Computed values

Cu2SbTe3 (Cc, #9), (010) face, 7.3 Å thick film / HSE / electronic density of states near the Fermi level (within about 0.2 eV) 0.589 states/eV per atom
Hf2WSi2 (P4/mbm, #127), (100) face, 16.5 Å thick film / r²SCAN / electronic density of states near the Fermi level (within about 0.2 eV) 0.551 states/eV per atom
AuCuSnBi (P3m1), (11-20) surface, 4.4 Å film / r²SCAN / electronic density of states near the Fermi level (within about 0.2 eV) 0.472 states/eV per atom
ScSe (P-6m2, #187) / r2SCAN+rVV10 / electronic density of states near the Fermi level (within about 0.2 eV) 1.357 states/eV per atom / ⟨v_F⟩ 2.337 10⁵ m/s
Pt5Au4 (I4/mmm) / vdW-DF3-opt2 / electronic density of states near the Fermi level (within about 0.2 eV) 0.780 states/eV per atom
CaRu4Sn6 (I-42m), (001) surface, 9.8 Å film / GGA-PBEsol / electronic density of states near the Fermi level (within about 0.2 eV) 0.799 states/eV per atom
Cu2Al (Cmcm, #63), (001) face, 4.2 Å thick film / LDA / electronic density of states near the Fermi level (within about 0.2 eV) 0.483 states/eV per atom
La6AgIn5, film with its surfaces parallel to the (010) planes, ≈8-Å-thick layer, film plane {110} in the underlying cubic frame, outermost In exchanged for Ga / GGA-PBEsol / electronic density of states near the Fermi level (within about 0.2 eV) 1.139 states/eV per atom